DFT results

Within r2SCAN+rVV10, the reaction Ge-Ge + H2 → Ge-H + H-Ge of one molecule with one Ge-Ge bond in amorphous GeSe network (breaking one 2.7 Å bond picked to give a low-energy transition state, where the target Ge bonds to 3 Se and 1 Ge and the outgoing Ge to 2 Se and 2 Ge, making angles of 101°, 113° and 127° with the bond being broken) (remark: barely checked against measurements; a learned potential made the glass; other bonds change too; probably about 0.2 eV too low, to judge by coupled cluster on molecules) is found to have a transition state energy E$_{TS}$ (referenced to the free gas and pristine glass) of 0.86 eV and an activation energy relative to the molecule's lowest-energy state next to the bond of 0.41 eV.
Within HSE06-D3(BJ)//r2SCAN+rVV10, the etch step (*N)2(*NH)Si(NH2) + HF(g) + NH3(g) → (*N)2(*NH)SiF + NH3(g) + NH3(g) (HF replacing NH2, with NH3 as the proton's relay) on amorphous Si3N4 with 4.3 NH2 and 4.3 NH per nm² (at the Si that starts bonded to N at 1.71, N at 1.71, N at 1.81 and N at 1.85 Å, whose 1.71 Å bond breaks, 1.16 nm² cell) (remark: r2SCAN+rVV10 missed its lab check on barriers; its edge-sharing tetrahedra may be unusually reactive; one patch of a glass that a learned potential made; one site of one small amorphous model; the surface is metastable, as it has a lower form) is found to have a relative TS energy (separated reactants = 0) of -0.36 eV and a reverse barrier from the adsorbed products of 1.29 eV.
Within r2SCAN+rVV10, the reaction Al-N + H2 → Al-H + H-N of one molecule with one Al-N bond in amorphous Al$_{3}$O$_{3}$N network (one site selected for low TS energy, d(Al–N) = 1.92 Å, attacked Al with 1 O and 3 N neighbors, leaving N with 4 Al, ∠Al–N–Al = 101°, 106°, 133° from the attacked bond) (remark: barely checked against measurements; a learned potential made the glass; other bonds change too; probably about 0.2 eV too low, to judge by coupled cluster on molecules; the search is unsure in glasses with a metal) is found to have a transition state energy E$_{TS}$ (referenced to the free gas and pristine glass) of 1.46 eV and an activation energy relative to the molecule's lowest-energy state next to the bond of 0.79 eV.
The reaction Na-O + NH3 → Na-NH2 + H-O of one molecule with one Na-O bond in amorphous Na2Si2O5 (at one 2.24 Å bond picked as typical, with the attacked Na bonded to 5 O, and the leaving O to 1 Si and 3 Na at angles of 86°, 116° and 120° to the bond) was studied in PBE0-D3(BJ) on r2SCAN+rVV10 geometries (remark: barely checked against measurements; a learned potential made the glass; other bonds change too; probably about 0.2 eV too low, to judge by coupled cluster on molecules; the search is unsure in glasses with a metal; the attacked bond doesn't fully break; includes a lasting rearrangement of the glass; a higher saddle may lie on the way), where its transition state energy E$_{TS}$ (referenced to the free gas and pristine glass) equals 1.68 eV.